Simulation summary

## TaWS₃Se [P3m1, trigonal]
PBE+D3(BJ) results
D(E) averaged from about 0.4 eV below to about 0.4 eV above EF: 0.350 states/eV per atom

## Ru₂RhNiAl₄ [R3̄m, rhombohedral], neutral antisite Ru on the Rh sublattice (RuRh), 32-atom supercell
PBE results
remark: doubtful: the average over energy may be far from the value at the Fermi level itself, and can even change the other way
D(E) averaged from about 0.4 eV below to about 0.4 eV above EF: 0.251 states/eV per atom

## TaNbW₂S₈, nanosheet
GFN1-xTB (tight binding) results
D(E) averaged from about 0.4 eV below to about 0.4 eV above EF: 0.531 states/eV per atom

## LiRh [P6̄m2, hexagonal]
PBEsol results
remark: doubtful
D(E) averaged from about 0.4 eV below to about 0.4 eV above EF: 0.665 states/eV per atom

## Y₂InCu [P4/mmm, tetragonal], neutral antisite Cu on the In sublattice (CuIn), 32-atom supercell
r2SCAN results
D(E) averaged from about 0.4 eV below to about 0.4 eV above EF: 0.724 states/eV per atom

## W [Im-3m]
PBEsol results
D(E) averaged from about 0.4 eV below to about 0.4 eV above EF: 0.471 states/eV per atom
VRH shear modulus G: 157.7 GPa
Hill-averaged Young's modulus: 407.1 GPa
elastic stiffness c11: 546.2 GPa
elastic stiffness c12: 214.1 GPa
elastic stiffness c44: 152.3 GPa
observed: shear modulus = 160.6 GPa (bcc), Young's modulus = 411 GPa (fiber), C11 = 501 GPa (bcc), C12 = 204.95 GPa (bcc), C44 = 160.7 GPa (single crystal, 300 K, adiabatic)

## CoAgAs₄ [P2₁/c, monoclinic]
PBE results
D(E) averaged from about 0.4 eV below to about 0.4 eV above EF: 0.463 states/eV per atom

## PtSeTe [P3m1, trigonal]
PBE results
remark: doubtful
D(E) averaged from about 0.4 eV below to about 0.4 eV above EF: 0.324 states/eV per atom